Calculations on substitutional aluminum on the germanium site (site 1 of 2) in Hf3Ge3N8 in C2 (1-in-6 replacement) with HSE yield a calculated widest gap near the Fermi level of 2.460 eV, a calculated gap between filled and empty levels of 0.163 eV, a net spin moment of the cell of 1 μB and a largest spin moment on one atom of 0.246 μB.

With SCAN+rVV10, we obtain for a neutral Bi interstitial in Pd3Bi2S2 in I213 (28-atom cell) a density of states within about 0.4 eV of the Fermi level of 0.346 states/eV per atom.

With HSE, we obtain for HfSi2C3(100) surface in Imm2 (film 9.6 angstroms in thickness) an ionization energy of 4.78 eV.

Calculations on ZrTi4Mn in C2/m with SevenNet-l3i5 (machine-learned potential) (remark: doubtful: it relaxed to a cell whose proportions differ from the given one's by over 8%) yield an energy of formation of -0.08 eV/atom.